Calculated properties

gaseous CoCp(CO)(OH2)⁻, doublet, in loosely held pieces, anion of: aqua(carbonyl)(cyclopentadienyl)cobalt
functional: ωB97X-D3(BJ)
stockholder (Hirshfeld) charge on Co: -0.05 e
Hirshfeld ρs(Co): 1.32

polar orthorhombic (Pca21) HfO2 with Sr on 6.25% of the cation sites and compensating vacancies on 3.12% of the O sites, with the dopants filling adjacent cation planes in turn, normal to the polar phase's c axis, stress-free, Hf30Sr2O62 cell
functional: r2SCAN
remark: not checked against measurements
calculated energy gap (counting any defect levels): 4.36 eV

a free-standing (001) film of 6 cation layers cut from polar orthorhombic (Pca21) Hf0.5Zr0.5O2, polar axis c, Hf and Zr in alternate planes, 1×2 cell, with 2 × (OH⁻ added on the positive face and H⁺ added on the negative face), doped with 1 Ba for Hf and 1 O vacancy per 53 Å² cell, dopants in the outermost cation layer at the polarization's positive face
functional: LDA on r²SCAN+rVV10 geometries
remark: the same calculation in r2SCAN+rVV10 missed its lab check; includes a lasting rearrangement of the host; includes a rearrangement of a face with the dopants in the middle
segregation energy of Ba from the film's middle, negative if favorable: -2.157 eV per Ba

pseudomorphic Al0.25Ga0.75N on GaN(0001), Ga atom (bonded to 3 N at 1.88 Å and 1 H at 1.95 Å; bonded to the added H; 4.3 Å into the GaN from the interface at the Ga face (0001) of GaN) at interstitial H (charge +1; 2.4 Å into the GaN from the interface at the Ga face (0001) of GaN) in a stack
functional: HSE06
remark: one small model of the interface; the alloy is an ordered stand-in
ground-state intrinsic atomic orbital (IAO) charge on the gallium atom: 0.86 e

amorphous mixed oxide of indium, gallium and zinc in the atomic proportions 1:3:2, O atom (bonded to 1 In, 1 Ga and 1 Zn; 3.25 Å from the defect) at an O vacancy (charge +2; the missing O was bonded to 2 Ga; nearest metals Ga at 1.6 Å, Ga at 2.7 Å, Zn at 2.8 Å, Ga at 3.1 Å and In at 3.5 Å)
functional: r2SCAN
remark: such values missed their lab check; a learned potential made the glass; includes a lasting rearrangement of the glass
oxygen-17 quadrupolar coupling C_Q: 4.58 MHz
EFG tensor asymmetry: 0.74

decomposition of surface-bound HCOOH to surface-bound COOH and H on Mo(321) with 7.2 coadsorbed Cl atoms per nm², 1.11 nm² cell
functional: harmonic transition-state theory on rev-vdW-DF2
remark: this method missed its lab check on clean surfaces' barriers; the barrier may be too high, as the path starts above the reactants' lowest state; any barrier to entering the layer is left out
log₁₀ of the reaction probability per gas-surface collision at 300 °C, without blocking by the layer: -0.8

HCHO* dissociation to HCO* and H* on the Ru(0001) surface with 1.9 preadsorbed EtCp ligands per nm², 1.59 nm² cell
functional: harmonic transition-state theory on r²SCAN+rVV10//rev-vdW-DF2
remark: the same calculation in rev-vdW-DF2 missed its lab check on clean surfaces' barriers
log10(kf/s⁻¹) at 200 °C: 12.6
log10(kf/s⁻¹) at 300 °C: 12.7
log10(kf/s⁻¹) at 400 °C: 12.8

intermediate of the gas-phase ligand exchange MnCp2 + Al(CH3)3 → Mn(CH3)Cp + Al(CH3)2Cp, sextet, with both the old and the new bonds
functional: ωB97X-D3(BJ)
Al–C separation for the bond created by the reaction: 2.14 Å
Mayer bond order of the Al–C bond formed in the reaction: 0.80

zirconium (Zr) [P63/mmc], Mg diffusion by exchange with a vacancy, on Zr's site, paired with a vacancy of Zr
functional: r2SCAN
remark: this method missed its lab check on differences between solutes
diffusion activation energy at the equilibrium vacancy concentration: 3.08 eV
activation energy of diffusion at a fixed vacancy concentration: 0.79 eV

the aqueous cleavage of the Ge-N bond of GeF3-NHGe(OH)3 (a cluster model of the oxidised surface of a nitride of Ge) by H3PO4, 3 further explicit waters, etchant at 1 mol/L, associative path
functional: ωB97M-V/C-PCM//B3LYP-D4
remark: this method missed its lab check; no saddle was found, so a constrained structure stands in for it
Gibbs free energy of the first transition state (Ge-O bond formation and H transfer) relative to the separated reactants at 25 °C: 34.9 kJ/mol

bixbyite indium sesquioxide, Br-on-O substitution, net spin 0 μB at charge +3 and 1 μB at charge +2
functional: r2SCAN
remark: one charge would lose its carrier to a band
ΔQ (+3/+2): 5.77 amu^½ Å
max. atomic displacement, +3/+2: 0.36 Å

SnS2 under PtSSe (Se-Pt-S from the bottom), AbC BaC-stacked bilayer, sites lettered from the bottom, anions in capitals, strained to a common lattice
functional: optB86b-vdW
remark: not checked against measurements; sensitive to the choice of valence shells
stacking energy with respect to AbC AcB: 12.68 meV per unit cell
van der Waals gap (distance between facing atomic planes): 3.019 Å

amorphous In-Zn-O with In:Zn = 2:1, In atom (bonded to 5 O; 2.38 Å from the defect) at interstitial H (charge -1; as a hydroxyl; nearest metals In at 2.4 Å, In at 2.7 Å, In at 2.7 Å, In at 3.3 Å and In at 3.4 Å)
functional: r2SCAN
remark: not checked against measurements; a learned potential made the glass; it may ionize in a larger cell; metals trap two of the electrons, and in HSE06 such forms are almost never as stable as charge +1; without the cell's charged background, about 0.2 eV higher per unit of positive charge; with the core hole its sign may differ
In 1s binding energy shift in the initial-state approximation, relative to the In mean in the pristine film: -0.12 eV
In 1s binding energy shift without final-state effects, relative to the same atom in the absence of the defect: 0.40 eV

rhodium aluminide (RhAl) [Pm-3m], Pt-on-Al substitution, rich limits set by the pure elements or spontaneous vacancies, ignoring other compounds
functional: PBEsol on r²SCAN geometries
remark: not checked against measurements
solution energy of Pt under Rh-rich conditions, relative to bulk Pt: 0.04 eV
solution energy of Pt under Al-rich conditions, relative to bulk Pt: 1.98 eV

cubic scandium(III) oxide, F-on-O substitution adjacent to an Al-on-Sc substitution, in its lowest form at each charge
functional: HSE06
remark: not checked against measurements
lowest of the three principal elastic dipole components, charge +1, Fermi level pinned to the VBM (positive = lattice dilation): -10.4 eV
median eigenvalue of Pij for q = +1 and EF = Ev (positive = lattice expansion): -6.7 eV
largest principal value of the elastic dipole tensor in charge state +1 with the Fermi level at the VBM (positive for lattice expansion): -5.2 eV

clean AlN(10-10) slab, N atom (in C2H6N; bonded to 2 C, and to Al of the surface) of the adsorbed product of the step Ti(NMe2)4 → Ti(NMe2)3* + NMe2*, coverage 1.08 per nm²
functional: HSE06 ΔSCF on r²SCAN+rVV10 geometries
remark: not checked against measurements; the product may have lower forms
N 1s XPS chemical shift vs. N bonded to 2 C and Ti in gas-phase Ti[N(CH3)2]4: -0.40 eV

α-AlF3(01-12) at its sixfold site, reaction Al* + F* + HNMe2(g) → Al(NMe2)* + HF(g) at a top Al atom (originally bonded to 6 F), 1.92 nm² cell
functional: HSE06-D3(BJ)//r²SCAN+rVV10
remark: not checked against measurements
ΔE_uptake of the ligand: 1.13 eV

hafnium orthosilicate (HfSiO4) [I41/amd], interstitial H atom adjacent to a P-on-Si substitution, charge -2, atom: O with 1 P at 1.60 Å and 2 Hf at 2.16 to 2.34 Å, 1.6 Å from the defect
functional: PBEsol ΔSCF on r²SCAN geometries
remark: such values missed their lab check
EB(O 1s) − EB(O 1s, perfect crystal): -0.31 eV

InGaZnO4 with an amorphous structure, O atom (neighbours In at 2.06 Å (which has 4 O), In at 2.07 Å (4 O), In at 2.17 Å (6 O); 2.48 Å from the defect) at an O vacancy (charge +2; the missing O was bonded to 3 In; nearest metals In at 2.1 Å, In at 2.2 Å, In at 2.4 Å, Ga at 3.2 Å and In at 3.3 Å), 1 eV broadening, energy scale calibrated to ZnO's measured peak
functional: LAK with a full core hole on r²SCAN geometries
remark: such values missed their lab check; a learned potential made the glass
leading-edge position of the O K-edge XAS at σ_abs = 0.25 Mb: 531.12 eV
spectral centroid Ec of the oxygen K-edge absorption in the range 528 to 548 eV: 537.93 eV
O K-edge XAS peak position (1st of 2 peaks): 532.3 eV
energy position of oxygen K-edge XANES peak 2 of 2: 535.7 eV

cubic Y2O3 [Ia-3], Fe on Y's site next to a vacancy of Y, in the lowest form on its migration path
functional: HSE06
remark: a rival form or path lies close; not checked against measurements
charge-state -3 relaxation volume, Fermi level pinned to the valence band edge: 5.5 Å3
relaxation volume of the defect with charge -3, electron chemical potential at the CBM: -8.5 Å3

α-cristobalite SiO2(101) with 4.9 Q3 silanols (single Si-OH) per nm², reaction O-Zr(NEtMe)3* + OH → O-Zr(NEtMe)2(OH)* + NEtMe (ligand's substitution by a radical; following O-H* + Zr(NEtMe)4 → O-Zr(NEtMe)3* + HNEtMe; the grafted Zr is bonded to one O and one OH of the surface), 1.63 nm² cell
functional: ωB97M-V//r²SCAN+rVV10
remark: not checked against measurements
net reaction energy including product desorption, from separated reactants to separated products: -1.64 eV

bare Ir(111), ordered monolayer of the sulfonic acid C6H6O3S (R-SO3H → RSO3* + ½ H2, R = phenyl), 3.93 molecules per nm², 2 per cell
functional: rev-vdW-DF2
average number of bonds anchoring the adsorbate to the surface: 3 per molecule
mean bond length between adsorbate O and surface Ir: 2.26 Å

polar orthorhombic (Pca21) HfO2 with Y on 6.25% of the cation sites and compensating vacancies on 1.56% of the O sites, (001) film at -3% biaxial strain, one quasi-random Hf30Y2O63 cell, lowest unconstrained path found for polarization reversal in 32 formula units
functional: LDA
remark: not checked against measurements; the path passes a structure below both polar states
polarization reversal barrier: 28.0 meV per formula unit

amorphous In-Ga-O with In:Ga = 3:1, O atom (bonded to 2 In and 1 Ga at 1.81 to 2.18 Å), defect-free, quenched sample 8
functional: r2SCAN
remark: such values missed their lab check; a learned potential made the glass
oxygen-17 quadrupolar coupling C_Q: 2.96 MHz
EFG tensor asymmetry: 0.74